Calculated properties

Task: estimate the TM result for ordered HfSe1.25Te0.75 (No. 6) (remark: doubtful: it includes the strain energy of another functional's geometry).
Answer: formation enthalpy -1.17 eV per atom

Q: What does GGA-PBEsol give for neutral He_i in Ru-Rh compound Ru5Rh7 (No. 10) (24-atom supercell)?
A: The density of states N(E) averaged over approximately EF ± 0.4 eV is 1.015 states/eV per atom.

Task: estimate the MACE-MPA-0+D3(BJ) (machine-learned potential) result for neutral Sn_Pt (next to 6 Se) in Pt2SnS2Se4 (No. 8) (36-site supercell, all Δμ = 0 relative to the elemental phases).
Answer: E_f 0.12 eV

Q: What does PBEsol+DMFT give for TiV5S6 (P-31m)?
A: The largest persistent d-electron local moment in the paramagnet is 0.613 μ_B, the instantaneous d-shell moment (maximum over sites) is 2.007 μ_B and the quasiparticle mass enhancement factor m*/mb is 1.597.

Q: What does GGA-PBEsol give for SrHfB2C2 (P-3m1)?
A: The mean atomic volume is 10.2 A^3/atom.

Q: What does v2-sregTM give for the (110) face of W-Cr compound WCr (No. 221) (film 10.6 angstroms in thickness)?
A: The WF is 4.91 eV.

Task: estimate the GGA-PBEsol result for the (010) surface of Cd3HgS4 (Pmn21) (14.3 Å film).
Answer: E_vac − E_CBM 4.83 eV

Q: What does r2SCAN+rVV10 give for Cr_Ge in thortveitite-type indium germanate (No. 12) (1/8 substitution)?
A: The total spin moment ms of the cell is 2 μ_B and the highest spin moment of any atom is 1.639 μ_B.

Task: estimate the HSE result for the palladium platinum boride Pd2PtB2 (No. 5).
Answer: calculated band gap 0.00 eV

Q: What does r2SCAN+SOC give for the (10-10) surface of LaRhSn (P-62m) (12.8 Å film)?
A: The density of states N(E) averaged over approximately EF ± 0.2 eV is 0.649 states/eV per atom.

Task: estimate the GGA-PBEsol result for the tantalum tin oxide Ta2SnO6 (No. 12).
Answer: calculated band gap 1.99 eV

Q: What does r²SCAN give for neutral V_Ni in Co-Ni-Cu compound Co4NiCu3 (No. 166) (32-atom supercell)?
A: The density of states N(E) averaged over approximately EF ± 0.4 eV is 0.789 states/eV per atom, the spin polarisation near the Fermi level is -66.10 %, the total spin moment ms of the cell is 30.8 μ_B and the highest spin moment of any atom is 1.980 μ_B.